Cl-doped In2O3 (Ia-3, 4.8×10²⁰ cm⁻³, 1.04% of O sites substituted), periodic array of neutral dopants, at the undoped r2SCAN lattice, site symmetry 1; DFT-r2SCAN (remark: not checked against measurements); average first-shell distance around chlorine 2.519 Å; minimum nearest-neighbour distance of Cl 2.406 Å; length of the longest bond between chlorine and its nearest neighbours 2.646 Å; displacement of the Cl atom from its ideal lattice site 0.32 Å; average first-shell distance around the replaced atom in the undoped lattice 2.188 Å